{"formula": "orthorhombic AgAu2Pb", "sg": "Cmc21, No. 36", "case": "-0.75% biaxial strain parallel to (100)", "xc": "MACE-MPA-0 (machine-learned potential)", "energy relative to the unstrained cell [meV/atom]": 0.265, "mean in-plane stress, positive in tension [GPa]": -0.252}
{"formula": "MgBe3Se4", "sg": "P-43m", "case": "+1.5% biaxial strain in the (001) plane", "xc": "DFT-PBEsol", "volume [Å³ per atom]": 19.4}
{"formula": "orthorhombic S2SeSn2Te", "sg": "Pmc21, No. 26", "xc": "rev-vdW-DF2", "density of states within about 0.4 eV of the Fermi level [states/eV per atom]": 0.212}
{"formula": "rhombohedral Ag3F7Ge", "sg": "R3m, No. 160", "case": "+3% uniaxial strain parallel to [11-20]", "xc": "TASK", "mean electron effective mass [electron masses]": 0.54}
{"formula": "trigonal CaO6SeSi", "sg": "P312, No. 149", "xc": "SevenNet-l3i5 (machine-learned potential)", "formation energy [eV per atom]": -1.92}
{"formula": "hexagonal GeHfPt", "sg": "P-62m, No. 189", "xc": "SCAN", "volume [Å³ per atom]": 16.4}
{"formula": "orthorhombic InO3Ru", "sg": "Pnma, No. 62", "xc": "r2SCAN+rVV10", "net magnetic moment [μB per atom]": 0.20}
{"formula": "monoclinic C4MoTi2Zr2", "sg": "Cm, No. 8", "xc": "DFT-r2SCAN", "volume [Å³ per atom]": 12.6}
{"formula": "monoclinic Ga3InN3Sb", "sg": "Cm, No. 8", "case": "+1.2% biaxial strain parallel to (001)", "xc": "DFT-r2SCAN", "mean in-plane stress, positive in tension [GPa]": 0.940}
{"formula": "monoclinic C2H7NS", "sg": "Cc, No. 9", "case": "at a pressure of 4.5 GPa", "xc": "r2SCAN+D3(BJ)", "remark": "doubtful: two programs disagree under rVV10", "mean electron effective mass [electron masses]": 1.04}
{"formula": "monoclinic Mg2PbS4Sn", "sg": "P2/m, No. 10", "xc": "TPSS", "remark": "doubtful: it includes the strain energy of another functional's geometry", "formation energy [eV per atom]": -0.98}
{"formula": "NO2", "sg": "P-1", "xc": "AK13", "remark": "doubtful", "mean electron effective mass [electron masses]": 6.27}
{"formula": "cubic Ca8Pt", "sg": "Fm-3m, No. 225", "xc": "DFT (LDA)", "remark": "doubtful", "density of states within about 0.2 eV of the Fermi level [states/eV per atom]": 1.016}
{"formula": "hexagonal RbSe4TlY2", "sg": "P-6m2, No. 187", "case": "+1% biaxial strain parallel to (11-20)", "xc": "DFT-r2SCAN", "hole mass (harmonic mean over directions) [m_e]": 0.710, "energy relative to the unstrained cell [meV/atom]": 1.438, "mean in-plane stress, positive in tension [GPa]": 0.794}
{"formula": "tetragonal MnPt9Y2", "sg": "I4/mmm, No. 139", "xc": "PET-OMat-S (machine-learned potential)", "remark": "not the ground state", "lowest optical phonon at the zone centre (negative if imaginary) [cm⁻¹]": -27.14}
{"formula": "C4Br4S3", "sg": "P-1", "case": "+1.5% biaxial strain in the (010) plane", "xc": "r2SCAN+D3(BJ)", "mean electron effective mass [electron masses]": 1.59}
{"formula": "tetragonal Ga2MgTi", "sg": "P4/mmm, No. 123", "xc": "WC", "lowest optical phonon at the zone centre (negative if imaginary) [cm⁻¹]": 150.4}
{"formula": "tetragonal HgPb4Se2Te3", "sg": "I4mm, No. 107", "xc": "DFT (LDA)", "calculated band gap [eV]": 0.00}
{"formula": "rhombohedral N2Y3", "sg": "R-3m, No. 166", "xc": "DFT-HSE06", "volume [Å³ per atom]": 18.4}
{"formula": "trigonal Ag3IrPt4", "sg": "P3m1, No. 156", "xc": "DFT-PBEsol", "lattice constant a [Å]": 2.756, "lattice constant c [Å]": 18.75, "density [g/cm³]": 17.45, "mean distance to the nearest neighbour [Å]": 2.747}
{"formula": "triclinic C10H8N2S", "sg": "P-1, No. 2", "case": "at a pressure of 4.5 GPa", "xc": "DFT (LDA)", "mean electron effective mass [electron masses]": 2.51}
{"formula": "rhombohedral BaNi3O8Ru", "sg": "R-3m, No. 166", "xc": "SOGGA11", "density of states within about 0.4 eV of the Fermi level [states/eV per atom]": 0.586, "spin polarisation near the Fermi level [%]": 26.59, "largest spin moment on one atom [μB]": 1.315}
{"formula": "trigonal CsF6GaHg", "sg": "P312, No. 149", "case": "sheared by +4.5% between the [11-20] and [1-100] axes", "xc": "HSE06+BSE", "binding energy of the lowest direct exciton [eV]": 2.057, "energy of the lowest bright exciton [eV]": 3.756, "refractive index at 589 nm with excitons": 1.570}
{"formula": "orthorhombic CuFeNi3", "sg": "Imm2, No. 44", "xc": "PET-OMat-S (machine-learned potential)", "bulk modulus [GPa]": 174}